First-principles data

Formula  System  Method  Remark  Log10 of the net rate per site in s⁻¹, ignoring competing reactions (150 °C)  Log10 of the net rate per site in s⁻¹, ignoring competing reactions (250 °C)  Log10 of the net rate per site in s⁻¹, ignoring competing reactions (350 °C)
amorphous SiO2 with 4.1 OH per nm²  reaction O-H* + HfCl4 → O-HfCl3* + HCl at a full inhibitor layer of trimethoxy(propyl)silane (bound by Si(nPr)(OMe)3 + H* → SiC5H13O2* + CH4O; 2.8 per nm²), 1.45 nm² cell, gas at 10 Pa  transition-state theory on HSE06-D3(BJ)//r²SCAN+rVV10  not checked against measurements; an unconfirmed saddle; one patch of a glass that a learned potential made; the separated products may be too high; the slab has a lower form; with estimated vibrations  -3.6  -3.1  -2.9
bare tungsten(110)  reaction Mo(NtBu)2(NMe2)2 → Mo(NtBu)(NMe2)2* + NtBu* (Mo(NtBu)2(NMe2)2 = bis(tert-butylimido)bis(dimethylamido)molybdenum) at a full inhibitor layer of butanal (bound by butanal → C4H7O* + ½ H2; 4.0 per nm²), 1.48 nm² cell, gas at 10 Pa  transition-state theory on rev-vdW-DF2//r²SCAN+rVV10  not checked against measurements; from a constrained structure, not a true saddle; its electronic state is in doubt; the final products' energy is unknown; with estimated vibrations  -81.1  -66.9  -57.2
NH<sub>2</sub>/NH-terminated amorphous Si<sub>3</sub>N<sub>4</sub> (4.3 NH<sub>2</sub>/nm², 4.3 NH/nm²)  reaction [C5H9O2]* + HfCp(NMe2)3 → NMe2* + [C5H9O2]Hf(C5H5)(NMe2)2 (HfCp(NMe2)3 = (cyclopentadienyl)tris(dimethylamido)hafnium) at a full inhibitor layer of pivalic acid (bound by tBuCOOH + NH2* → C5H9O2* + NH3; 3.4 per nm²), less one molecule per cell,, 1.16 nm² cell, gas at 10 Pa  transition-state theory on rev-vdW-DF2//r²SCAN+rVV10  not checked against measurements; from a constrained structure, not a true saddle; its edge-sharing tetrahedra may be unusually reactive; one patch of a glass that a learned potential made; the final products' energy is unknown; the slab has a lower form; with estimated vibrations  -50.7  -41.8  -35.8